Computed values

A neutral O vacancy (next to 2 Cr) in Sr3TiCr2O9 [P3m1] (45-atom cell) was studied in PBEsol, where its N(E) within ~0.4 eV of EF equals 0.360 states/eV per atom, its net spin magnetic moment per cell equals 0.006 μ_B and its maximum atom-resolved spin moment equals 1.743 μ_B.

Within r2SCAN, RhZnMgO4 [Imma] is found to have a N(E) within ~0.4 eV of EF of 0.340 states/eV per atom, a spin polarisation of the electronic states near the Fermi level of -67.89 % and a maximum atom-resolved spin moment of 0.555 μ_B.

Mn replacing Co (Mn_Co) (site 1 of 2) in NiCo4Si10 [I4/mmm] (with 12.5% manganese) was studied in LDA, where its N(E) within ~0.4 eV of EF equals 0.403 states/eV per atom and its spin polarisation of the electronic states near the Fermi level equals -1.64 %.

Within PBEsol, Au substituting for Zn (site 3 of 5) in Ba2AgZn7 [P-4m2] (1 in 28) is found to have a N(E) within ~0.4 eV of EF of 0.612 states/eV per atom.